crystal, symmetry, functional, calculated band gap [eV]
Sn3Si3C4Ge2, No. 25, PBEsol, 0.00